Computed values

We ran AM05 on NbSn2 (I4/mmm) and found that its electronic density of states near the Fermi level (within about 0.2 eV) is 0.390 states/eV per atom and its average band velocity magnitude at EF is 5.835 10⁵ m/s.
When americium monophosphide (001) (Fm-3m) (16.8-Å-thick slab) is calculated with DFT (PBEsol) (remark: doubtful), the electronic density of states near the Fermi level (within about 0.2 eV) is 1.547 states/eV per atom.
When Co2RhLa6 (11-20) (P-31m) (13.9-Å-thick slab) is calculated with hybrid DFT (HSE06), the electronic density of states near the Fermi level (within about 0.2 eV) is 0.784 states/eV per atom.
We ran hybrid DFT (HSE06) on InLa2 (010) (Pnma) (11.1-Å-thick slab) and found that its electronic density of states near the Fermi level (within about 0.2 eV) is 1.117 states/eV per atom.
When TcCs2Br6 (110) (Fm-3m) (7.4-Å-thick slab) is calculated with hybrid DFT (HSE06), the electronic density of states near the Fermi level (within about 0.2 eV) is 0.601 states/eV per atom.
When AlPt5 (P4/mmm) is calculated with rev-vdW-DF2, the electronic density of states near the Fermi level (within about 0.2 eV) is 1.138 states/eV per atom.
When a (100)-oriented slab of hafnium digermanide (~8 Å thick) is calculated with DFT (r2SCAN), the electronic density of states near the Fermi level (within about 0.2 eV) is 0.607 states/eV per atom.
We ran r²SCAN+SOC on Au2Sb (P6_3/mmc) and found that its electronic density of states near the Fermi level (within about 0.2 eV) is 0.325 states/eV per atom.